Crystal & Case & Method & Remark & Minimum recoil kinetic energy needed to escape the surface [eV] & Recoil threshold energy normalised by the frozen-atom removal energy \\
\hline
Si(111), with one H on each top Si atom, then modified (added H: 10.4 per nm²) & recoil ejection of SiH2 from the surface, outward momentum normal to the surface imparted to the entire SiH2 moiety, attached via 2 Si–Si bonds with its Si lying 1.48 Å beneath the topmost atom, 1.15 nm² simulation cell, 0 K & r2SCAN molecular dynamics & this method missed its lab check on differences between elements' cohesive energies; the threshold for a recoil of one of its atoms alone could be quite different & 7.09 & 1.32 \\